formula	space group	theory	result
tetragonal MnPr₂BaS₅	I4/mcm	DFT-r2SCAN	formation energy -2.1 eV per atom
tetragonal ScLiS₂	I4̄2d	DFT-HSE06	volume 23 Å³ per atom
orthorhombic CuYBaSe₃	Cmcm	DFT-r2SCAN	density 5.62 g/cm³; energy above competing phases -60 meV/atom; cohesive energy 4.79 eV/atom
hexagonal AuLiC₂	P6̄m2	DFT-r2SCAN	volume 16 Å³ per atom